Simulation summary

wurtzite beryllium oxide (P6<sub>3</sub>mc, hexagonal), Pt on the Be site by r2SCAN with HSE06 band edges (remark: a further charge may be stable) → minimum stable charge q<sub>min</sub> -4 e
Al(C<sub>2</sub>H<sub>5</sub>)<sub>2</sub>Cl* → Al(C<sub>2</sub>H<sub>5</sub>)<sub>2</sub>* + Cl* step on the (101) face of Al/Cu-terminated θ-CuAl<sub>2</sub> by optB88-vdW//rev-vdW-DF2 (remark: this method puts whole depositions too far uphill) → reaction energy with each species adsorbed separately 0.18 eV
amorphous InGaZnO4 (cooled at 3 K/ps), O atom (neighbours Ga at 1.85 Å (which has 4 O), Ga at 1.90 Å (3 O), In at 2.16 Å (5 O); 2.93 Å from the defect) at an O vacancy (charge 0; the missing O was bonded to 1 In, 1 Ga and 1 Zn; nearest metals Ga at 1.6 Å, Zn at 1.6 Å, In at 1.9 Å, Ga at 3.5 Å and Ga at 3.6 Å) by LAK with a full core hole on r2SCAN geometries (remark: such values missed their lab check; a learned potential made the glass) → shift in the O K-edge absorption threshold with respect to the same atom without the defect -0.45 eV, E<sub>centroid</sub>(with defect) − E<sub>centroid</sub>(without defect) for the same atom's O K-edge absorption 0.14 eV
180° domain wall on (010) in ferroelectric orthorhombic Pca2_1 HfO<sub>2</sub> with Si substituted for Hf at the wall, with the tetragonal pattern kept and the polar layers in register, at -2% biaxial strain across the polar axis, charge 0, defect at (0, 0, 0) of the non-polar parent's cell, one defect per 52 Å² of wall, wall moving with oxygen staying in its cation tetrahedron by PBEsol on r2SCAN+rVV10 geometries (remark: not checked against measurements; the wall slides freely from some places; a well on the path isn't counted) → maximum cumulative energy rise as the domain wall passes the defect, easier direction 0.770 eV, highest overall energy barrier for domain-wall motion past the defect in the harder direction 0.772 eV
CH<sub>3</sub>CH<sub>2</sub>I on the (110) surface of molybdenum precovered with 1.8 CH<sub>2</sub>CHCHCH<sub>2</sub> species per nm², 1.12 nm² cell by rev-vdW-DF2 (remark: the layer has a lower arrangement that the search missed) → sum of net atomic Bader charges over the adsorbate -0.18 e, work-function difference between the surface with and without the adsorbate -0.43 eV, highest unscaled harmonic adsorbate frequency ω<sub>max</sub> 3036 cm⁻¹
amorphous Ga<sub>2</sub>O<sub>3</sub> network, one N2 molecule, at one cell's bottleneck, centred 1.81 Å from the nearest atom of the undisturbed glass, closest contact N to O 2.26 Å by rev-vdW-DF2 on r2SCAN+rVV10 geometries (remark: not checked against measurements; a learned potential made the glass; bonds of the glass change; for the intact gas, which may also react with the glass; the barrier is only a lower bound for its path) → activation energy of permeability (peak of the lowest-barrier path across the glass, gas-phase reference) 3.61 eV, percolation barrier for diffusion through the glass, measured from the deepest site 2.39 eV
adsorbate-free θ-phase TaN(0001) with Ta as the top layer, ordered monolayer of the carboxylic acid C5H10O2 (R-COOH → RCOO* + ½ H2, R = butyl), 5.38 molecules per nm², 2 per cell by r2SCAN+rVV10 on rev-vdW-DF2 geometries (remark: not checked against measurements; the uncoated surface has a lower, rebuilt form; a carboxylate has bent over, and binds through its carbon too) → per-molecule reaction energy ΔE<sub>r</sub> (from the uncoated surface and gaseous reactant, ΔE<sub>r</sub> < 0 favorable) -3.15 eV
FeCl2(10-14), reaction Fe* + 2 Cl* + 2 CH4(g) → Fe vacancy + Fe(CH3)2(g) + 2 HCl(g) at a top Fe atom (originally bonded to 5 Cl), 1.50 nm² cell by r2SCAN+rVV10 (remark: this method missed its lab check on which materials etch; includes a rearrangement of the surface; the vacancy's form may be peculiar to r2SCAN+rVV10) → energy of the overall reaction per atom removed 6.68 eV
SiO<sub>2</sub>(101) (α-cristobalite) with a surface hydroxyl density of 4.9 nm⁻² in the form of single silanols, etch step (*O)SiF3 + HF(g) + NH3(g) → *OH + NH3(g) + SiF4(g) (HF breaking the last Si-O back bond, with NH3 as the proton's relay; once the site has reacted with 2 HF), 1.63 nm² cell by ωB97M-V//r2SCAN+rVV10 (remark: not checked against measurements; a proton is already shared or passed in the adsorbed state) → combined adsorption energy of the two reactant molecules before reaction (negative = exothermic) -1.70 eV
amorphous Ga-Zn mixed oxide with a molar Ga-to-Zn ratio of 1:1, 90 O atoms, defect-free, quenched sample 4 by r2SCAN (remark: not checked against measurements; a learned potential made the glass) → average initial-state O 1s binding energy shift of the 4 atoms coordinated by 4 Zn, relative to the average over all O atoms -0.42 eV
Nb<sub>4</sub>N<sub>3</sub> (I4/mmm, tetragonal), In dissolved, rich limits set by the pure elements or spontaneous vacancies, ignoring other compounds by r2SCAN (remark: this method missed its lab check; this route is in doubt) → equilibrium activation energy Q for diffusion via Nb vacancies in the Nb-rich limit, measured from its lowest-energy site 4.92 eV, Q (V_Nb mechanism, equilibrium, N-rich, from the most stable site) 3.29 eV
hydroxylated m-HfO<sub>2</sub>(-111) with 2.3 terminal and 2.3 bridging OH groups per nm², reaction O-AlMe(OiPr)* + H2O → O-Al(OH)(OiPr)* + CH4 (co-reactant's ligand exchange; following O-H* + AlMe2(OiPr) → O-AlMe(OiPr)* + CH4; the grafted Al is bonded to one O and one OH of the surface), 1.31 nm² cell by r2SCAN+rVV10 (remark: not checked against measurements) → pre-reaction adsorption energy, negative when bound -1.41 eV, reaction energy ΔE, separated reactants → separated products -1.45 eV, energy of reaction from isolated reactants to adsorbed products, before any product desorbs -1.75 eV, energy of desorption of the gaseous product 0.31 eV
gaseous NiCl2(PH3), name: dichloro(phosphine)nickel by binary-encounter-Bethe (BEB) theory on G0W0 levels//ωB97X-D3(BJ) (remark: not checked against measurements) → electron-impact total ionization cross section (TICS) at 70 eV 14.3 Å², electron-impact total ionization cross section (TICS) at 100 eV 14.1 Å², electron-impact total ionization cross section (TICS) at 200 eV 11.6 Å², electron-impact total ionization cross section (TICS) at 500 eV 7.13 Å², electron-impact total ionization cross section (TICS) at 1000 eV 4.43 Å²
zinc-blende ZnSe (F-43m), interstitial Se, in its lowest form at each charge by DD-r2SCAN (remark: not checked against measurements) → minimum principal component of the elastic dipole tensor for q = 0 (positive = expansive) 9.0 eV, second-largest principal component of the elastic dipole tensor for charge state 0 (positive if the defect expands the lattice) 12.4 eV, P<sub>1</sub> in the 0 charge state (elastic dipole principal values ordered P<sub>1</sub> ≥ P<sub>2</sub> ≥ P<sub>3</sub>, positive for dilatation of the crystal) 15.1 eV
β-yttrium fluoride, P in an interstitial position by r2SCAN with HSE06 band edges (remark: a lower state may be missing; an unsure finite-size correction; such peaks were too low in GaN) → free-to-bound emission peak (radiative hole capture, initial q = +2) 1.70 eV
ditungsten carbide (P-31m, trigonal), Na dissolved, rich limits set by the pure elements or spontaneous vacancies, ignoring other compounds by RPBE on r2SCAN geometries (remark: not checked against measurements) → W-rich equilibrium activation enthalpy of interstitial diffusion, with its most stable site as the zero of energy 6.06 eV, C-rich equilibrium activation enthalpy of interstitial diffusion, with its most stable site as the zero of energy 6.12 eV